First-principles data

Q: What does r²SCAN+rVV10 give for polar orthorhombic (Pca21) HfO2 with Sc on 12.5% of the cation sites and Mo on 6.25% of the cation sites (stress-free, one quasi-random Hf26Sc4Mo2O64 cell, single domain, axis 1 the long one and 3 along the polarization as counted from fluorite) (remark: not checked against measurements)?
A: The elastic constant C11 is 339 GPa, the elastic constant C22 is 378 GPa, the elastic constant C33 is 384 GPa, the elastic constant C23 is 119 GPa, the elastic constant C13 is 93 GPa and the elastic constant C12 is 123 GPa.

Q: What does LDA give for polar orthorhombic (Pca21) ZrO₂ with Ho on 6.25% of the cation sites and compensating vacancies on 1.56% of the O sites (cell and ions relaxed to zero stress, single Zr₃₀Ho₂O₆₃ SQS cell, single-domain state, 1 along the long axis, 3 along P measured from the fluorite phase) (remark: not checked against measurements)?
A: The elastic constant C11 is 381 GPa, the elastic constant C22 is 381 GPa, the elastic constant C33 is 370 GPa, the elastic constant C23 is 132 GPa, the elastic constant C13 is 131 GPa and the elastic constant C12 is 163 GPa.

Task: estimate the LDA result for Pca2₁ HfO₂ with Al on 12.5% and Mo on 6.25% of the cation sites (cell and ions relaxed to zero stress, single Hf₂₆Al₄Mo₂O₆₄ SQS cell, single-domain state, 1 along the long axis, 3 along P measured from the fluorite phase) (remark: not checked against measurements).
Answer: elastic constant C11 301 GPa, elastic constant C22 362 GPa, elastic constant C33 370 GPa, elastic constant C23 114 GPa, elastic constant C13 78 GPa and elastic constant C12 104 GPa

Q: What does r²SCAN+rVV10 give for Pca2₁ Hf₀.₅Zr₀.₅O₂ with La on 6.25% and W on 3.12% of the cation sites (cell and ions relaxed to zero stress, single Zr₁₅Hf₁₄La₂WO₆₄ SQS cell, single-domain state, 1 along the long axis, 3 along P measured from the fluorite phase) (remark: not checked against measurements)?
A: The elastic constant C11 is 333 GPa, the elastic constant C22 is 377 GPa, the elastic constant C33 is 363 GPa, the elastic constant C23 is 127 GPa, the elastic constant C13 is 103 GPa and the elastic constant C12 is 133 GPa.

Task: estimate the PBEsol result for hexagonal wurtzite Zn₀.₆₇Mg₀.₃₃O having Na on 8.33% of its cation sites and compensating vacancies on 4.17% of its O sites (single-domain, fully relaxed Zn₂₈Mg₁₆Na₄O₄₆ supercell, one special quasi-random structure) (remark: not checked against measurements).
Answer: elastic constant C11 158 GPa, elastic constant C12 92 GPa, elastic constant C13 80 GPa, elastic constant C33 146 GPa and elastic constant C44 34 GPa

Task: estimate the PBEsol result for w-ZnS:Mg with Mg at 4.17% of cation sites (single-domain, fully relaxed Zn₄₆Mg₂S₄₈ supercell, one special quasi-random structure) (remark: not checked against measurements).
Answer: elastic constant C11 123 GPa, elastic constant C12 59 GPa, elastic constant C13 46 GPa, elastic constant C33 146 GPa and elastic constant C44 28 GPa

Task: estimate the r²SCAN+rVV10 result for Pca2_1 Hf₀.₅Zr₀.₅O₂:(Gd,Si) with 6.25% Gd and 3.12% Si on the cation sublattice and 1.56% charge-compensating V_O on the O sublattice (cell and ions relaxed to zero stress, single Zr₁₅Hf₁₄Gd₂SiO₆₃ SQS cell, single-domain state, 1 along the long axis, 3 along P measured from the fluorite phase) (remark: not checked against measurements).
Answer: elastic constant C11 340 GPa, elastic constant C22 377 GPa, elastic constant C33 378 GPa, elastic constant C23 129 GPa, elastic constant C13 117 GPa and elastic constant C12 137 GPa

Q: What does r²SCAN+rVV10 give for Pca21-phase Hf₀.₅Zr₀.₅O₂ with calcium on 3.12% of its cation sites, 1.56% of its O sites vacant to compensate and a further 1.56% vacant without compensation (cell and ions relaxed to zero stress, single Zr₁₆Hf₁₅CaO₆₂ SQS cell, single-domain state, 1 along the long axis, 3 along P measured from the fluorite phase) (remark: not checked against measurements)?
A: The elastic constant C11 is 370 GPa, the elastic constant C22 is 394 GPa, the elastic constant C33 is 387 GPa, the elastic constant C23 is 133 GPa, the elastic constant C13 is 118 GPa and the elastic constant C12 is 149 GPa.

Task: estimate the HSE06 result for Pca2₁ Hf₀.₅Zr₀.₅O₂ with Ba on 3.12% and Ta on 6.25% of the cation sites (cell and ions relaxed to zero stress, single Zr₁₅Hf₁₄Ta₂BaO₆₄ SQS cell, single-domain state, 1 along the long axis, 3 along P measured from the fluorite phase) (remark: not checked against measurements).
Answer: elastic constant C11 325 GPa, elastic constant C22 387 GPa, elastic constant C33 373 GPa, elastic constant C23 128 GPa, elastic constant C13 92 GPa and elastic constant C12 128 GPa

Task: estimate the r2SCAN result for non-centrosymmetric orthorhombic Pca21 HfO₂ with S on 3.12% of the anion positions (at zero stress, Hf₃₂O₆₂S₂ supercell without domain walls, tensor axes: 1 long axis, 3 along P (P = 0 in fluorite)) (remark: not checked against measurements).
Answer: elastic constant C11 382 GPa, elastic constant C22 383 GPa, elastic constant C33 370 GPa, elastic constant C23 128 GPa, elastic constant C13 107 GPa and elastic constant C12 153 GPa

Task: estimate the PBEsol result for wurtzite-type ZnO containing Al at 4.17% of cation sites and charge-balancing cation vacancies at 2.08% of cation sites (single-domain, fully relaxed Zn₄₅Al₂O₄₈ supercell, one special quasi-random structure) (remark: not checked against measurements; the gap is narrow, which makes responses unsure).
Answer: elastic constant C11 193 GPa, elastic constant C12 115 GPa, elastic constant C13 101 GPa, elastic constant C33 203 GPa and elastic constant C44 36 GPa

Q: What does r²SCAN+rVV10 give for polar orthorhombic (Pca21) HfO₂ with Na on 6.25% of the cation sites and compensating vacancies on 4.69% of the O sites (cell and ions relaxed to zero stress, single Hf₃₀Na₂O₆₁ SQS cell, single-domain state, 1 along the long axis, 3 along P measured from the fluorite phase) (remark: not checked against measurements)?
A: The elastic constant C11 is 297 GPa, the elastic constant C22 is 391 GPa, the elastic constant C33 is 402 GPa, the elastic constant C23 is 137 GPa, the elastic constant C13 is 101 GPa and the elastic constant C12 is 139 GPa.

Q: What does PBEsol give for wurtzite-type ZnO containing Sc at 8.33% of cation sites and charge-balancing cation vacancies at 4.17% of cation sites (single-domain, fully relaxed Zn₄₂Sc₄O₄₈ supercell, one special quasi-random structure) (remark: not checked against measurements)?
A: The elastic constant C11 is 178 GPa, the elastic constant C12 is 111 GPa, the elastic constant C13 is 89 GPa, the elastic constant C33 is 120 GPa and the elastic constant C44 is 35 GPa.

Q: What does PBEsol give for Pca2₁ Hf₀.₅Zr₀.₅O₂ with Al on 6.25% and Ta on 6.25% of the cation sites (biaxially strained (0%) (001) film, one Hf₁₄Zr₁₄Al₂Ta₂O₆₄ special quasi-random supercell, monodomain state, direction 1 the long axis and direction 3 the polar axis, with P measured from fluorite) (remark: not checked against measurements)?
A: The elastic constant C11 is 332 GPa, the elastic constant C22 is 377 GPa, the elastic constant C33 is 377 GPa, the elastic constant C23 is 128 GPa, the elastic constant C13 is 100 GPa and the elastic constant C12 is 128 GPa.

Task: estimate the PBEsol result for non-centrosymmetric orthorhombic Pca21 HfO₂ with Se on 3.12% of the anion positions (at zero stress, Hf₃₂O₆₂Se₂ supercell without domain walls, tensor axes: 1 long axis, 3 along P (P = 0 in fluorite)) (remark: not checked against measurements).
Answer: elastic constant C11 369 GPa, elastic constant C22 345 GPa, elastic constant C33 344 GPa, elastic constant C23 126 GPa, elastic constant C13 114 GPa and elastic constant C12 166 GPa

Task: estimate the r2SCAN result for polar orthorhombic (Pca21) ZrO₂ with La on 6.25% of the cation sites and Cl on 3.12% of the anion sites (cell and ions relaxed to zero stress, single Zr₃₀La₂O₆₂Cl₂ SQS cell, single-domain state, 1 along the long axis, 3 along P measured from the fluorite phase) (remark: not checked against measurements).
Answer: elastic constant C11 306 GPa, elastic constant C22 340 GPa, elastic constant C33 331 GPa, elastic constant C23 110 GPa, elastic constant C13 84 GPa and elastic constant C12 121 GPa